{"formula": "ordered Si0.5Ge0.5", "sg": "Pm", "case": "neutral Ge vacancy (V_Ge) (site 1 of 8), Si-rich case, periodic cell with 32 atoms", "xc": "DFT (PBEsol)", "remark": "doubtful: it includes the strain energy of another functional's geometry", "defect formation enthalpy ΔHf [eV]": 2.78}